DFT results

DFT-r2SCAN gives interstitial He (He_i) diffusion in Ti5Si3 (space group P63/mcm) (at the highest saddle for diffusion in three dimensions, He next to 1 Ti and 2 Si) a shortest He-Ti distance of 1.68 Å, a shortest He-Si distance of 2.00 Å, a distance of He from the nearest ideal Ti site of 1.57 Å and a length of He's hop of 3.47 Å.